At the r2SCAN+rVV10 level, cesium lithium erbium iodide (CsLi2ErI6) (space group R-3, rhombohedral) shows an energy separation between the two highest valence bands of 0.00 eV. At the r²SCAN level, K2LiAlCl6 (space group Fm-3m) shows an energy separation between the two highest valence bands of 0.00 eV.